DFT results

Compound  Case  Theory  Remark  Result
Si dangling bond (backed by two N and one O) with added S near the interface of SiO2 on Si3N4  in the amorphous Si3N4, 0.7 Å away from interface 2  hybrid DFT (HSE06)  one site in one model; its depth differs with its charge; the site was built around H, so may be tight; a lower structure may be missing; not checked against measurements  energy released on binding a free S atom, with the Fermi level at the valence-band maximum of amorphous Si3N4 1.09 eV
Ga-Zn-O in the amorphous phase (Ga:Zn at. ratio 2:1)  Ga atom (bonded to 4 O at 1.83 to 1.89 Å) (the highest in coupling of 3 such), no defects, quench #7  DFT (r2SCAN)  such values missed their lab check; a learned potential made the glass  ⁷¹Ga quadrupolar coupling constant C_Q 18.3 MHz; asymmetry ηQ of the quadrupole coupling tensor 0.89
In-Zn-O in the amorphous phase (In:Zn at. ratio 5:1)  O atom (bonded to 4 In; 3.07 Å from the defect) at an O vacancy holding one H (charge -1; as H on metal; the missing O was bonded to 4 In; nearest metals In at 1.7 Å, In at 2.4 Å, In at 2.4 Å, In at 2.8 Å and Zn at 3.4 Å)  DFT (r2SCAN)  not checked against measurements; a learned potential made the glass; metals trap two of the electrons, and in HSE06 such forms are almost never as stable as charge +1; without the cell's charged background, about 0.2 eV higher per unit of positive charge; with the core hole its sign may differ  initial-state ΔBE(O 1s) vs. the O mean in the defect-free film 0.55 eV; change in the atom's initial-state O 1s binding energy on introducing the defect 0.04 eV
GaSe(1L)/Al2Se3(1L) stack (polar Al2Se3, α-In2Se3 prototype)  commensurate 1×1/1×1 heterobilayer, strain applied to the polar layer, whose dipole points at GaSe on its 4-fold coordinated face  optB86b-vdW  not checked against measurements  E_VBM − E_vac (top side) -4.952 eV; conduction band edge with respect to the vacuum level above the slab -4.007 eV
α-quartz SiO2(0001) with 9.7 OH per nm², all in geminal Si(OH)2 pairs  etch step (*O)SiF3 + HF(g) + NH3(g) → *OH + NH3(g) + SiF4(g) (HF breaking the last Si-O back bond, with NH3 as the proton's relay; once the site has reacted with 1 HF), periodic surface cell, 1.44 nm² in area  r2SCAN+rVV10  a proton is already shared or passed in the adsorbed state  ZPVE correction to the pre-reaction co-adsorption energy of both molecules 0.21 eV
bare, unpassivated (110) RuAl  N atom (bonded to 2 C and Ta, and to Ru of the surface; one of 2 alike) of intact adsorbed Ta(NMe2)5, coverage = 1.00/nm2  PBEsol ΔSCF on r2SCAN+rVV10 geometries  not checked against measurements; at best metastable, as a reacted form is lower  core-level N 1s binding-energy shift (relative to N bonded to 2 C and Ta in gaseous Ta(NMe2)5, a mean over 5 such atoms, after adding the adsorbate-free surface's work function) 0.46 eV
BAs (F-43m) with Sn on 1.56% of the B sites (5.7×10²⁰ cm⁻³)  periodic array of neutral dopants, at the undoped r2SCAN lattice, no spin-orbit coupling  TASK on r2SCAN geometries  not checked against measurements  EF − EC 0.165 eV
N adsorption on bare β-Si3N4(10-10)  adsorbate loading of 0.76 per nm²  r2SCAN+rVV10  a bond of the surface opens  slab deformation energy 2.10 eV; interaction energy between the deformed adsorbate and the deformed surface -6.30 eV; E_ads,nl (nonlocal dispersion part of the adsorption energy) -0.04 eV; ΔE_ZPE on adsorption 0.10 eV; highest harmonic ν̃ of the adsorbate 790 1/cm
Br-substituted γ-InSe (R3m, 6.25% Br on the Se site, 1.1×10²¹ cm⁻³)  bulk layered crystal, periodic array of neutral dopants, site beside 3 In (in its layer's upper half, along z), at the undoped r2SCAN+rVV10 lattice, site symmetry 3m  r2SCAN+rVV10  not checked against measurements; another form is close in energy, and other methods may prefer it  interatomic distance from Br averaged over its first nearest neighbors (1NN) 2.908 Å; off-site displacement of the bromine atom 0.20 Å; net magnetisation per impurity atom 0.84 Bohr magnetons; ⟨dNN⟩ of the replaced atom in the pure host 2.645 Å; mean linear strain ε_lin if the fixed-cell constraint were released 0.143 %; fractional change in the c lattice constant if the supercell were relaxed 0.230 %
amorphous InGaZnO4 surface with 6.9 OH groups per nm²  band of the bend of OH bonded to Ga (2 modes per cell) at the reacting site before the step O-H* + O-SiH2(NHtBu)* → (O)2SiH2* + tBuNH2 (earlier: SiH2(NHtBu)2 binds at O-H and loses NHtBu as tBuNH2), computational cell 1.2 nm² in area  rev-vdW-DF2  such values missed their lab check in r2SCAN+rVV10; one small patch, and a learned potential made the glass  intensity-weighted centroid of the harmonic frequencies 812 1/cm
Ru(0001), with a quarter layer of O in hcp hollows (2×2)  C atom (bonded to 3 H and C; one of 3 alike) of intact adsorbed tBuOH, coverage 0.99 per nm²  r2SCAN ΔSCF on r2SCAN+rVV10 geometries  not checked against measurements; the hole is probably overscreened in this small cell  core-level C 1s binding-energy shift (relative to C bonded to 3 H and C in gaseous tBuOH, after adding the adsorbate-free surface's work function) -0.46 eV
diamond cubic silicon  Sn–Se complex (Sn_Si–Se_Si), charge +1, spin 1/2, about C3v symmetry, nucleus: Si with 4 Si at 2.35 to 2.36 Å, 8.15 Å from the atom with the most spin, mean of 3 alike  r2SCAN on HSE06 geometries  probably depends on the cell's size; the isotropic part lacks core polarization  isotropic hyperfine interaction with the ²⁹Si nucleus -8.98 MHz; anisotropic HF interaction constant b for ²⁹Si (defined by A∥ = a + 2b) -0.21 MHz
3C-gallium phosphide  Si–Mg complex (Si_Ga–Mg_Ga), charge 0, atom: Mg with 4 P at 2.45 to 2.50 Å, part of the defect  r2SCAN ΔSCF  such values missed their lab check, which had only other elements; one k-point can split like atoms by about 0.3 eV; the frozen core may make Mg's shifts 10 to 20% too large  Mg 2p core-level binding energy shift relative to substitutional Mg on the Ga site in charge state -1 0.38 eV; initial-state component of the Mg 2p XPS chemical shift, referenced to magnesium substituting for gallium in the -1 charge state 0.37 eV; final-state component of the Mg 2p CLS (vs. Mg_Ga with q = -1) 0.01 eV
amorphous In-Ga-Zn oxide (In:Ga:Zn = 2:1:1)  O atom (bonded to 2 In and 1 Zn; to 3 In and 1 Zn without the defect; 2.06 Å from the defect) at interstitial H (charge +1; as a hydroxyl; nearest metals Zn at 2.6 Å, In at 2.7 Å, In at 3.0 Å, In at 3.0 Å and In at 3.0 Å)  HSE06 on r2SCAN geometries  such values missed their lab check; a learned potential made the glass; includes a lasting rearrangement of the glass  ¹⁷O quadrupolar coupling constant C_Q 2.74 MHz
insertion reaction SiF4 + SiHCl → SiHClFSiF3 in the gas phase  -  ωB97M-V//ωB97X-D3(BJ)  -  H(products) − H(reactants) at 298 K -146.3 kJ mol⁻¹; reaction free energy ΔG at 100 °C and 1 bar -94.2 kJ mol⁻¹; reaction free energy ΔG at 200 °C and 1 bar -79.5 kJ mol⁻¹; reaction free energy ΔG at 300 °C and 1 bar -64.9 kJ mol⁻¹; reaction free energy ΔG at 400 °C and 1 bar -50.4 kJ mol⁻¹
α-Al2O3(0001) (hydroxylated, bridging OH: 15.3 nm⁻²)  band of the Al-O stretch of OH bonded to two Al (one mode per cell) at the reacting site after the step O-H* + SiMe3Cl → O-SiMe3* + HCl, computational cell 1.4 nm² in area  DFT (PBEsol)  the product may have lower forms  bond length averaged over the stretching bonds 1.815 Å